DFT results

When Ag4HfTe4 [I-42m] is calculated with HSE06, the theoretical band gap is 2.3 eV.
When MgBeSe2 [Pna21] is calculated with HSE06, the theoretical band gap is 4.1 eV.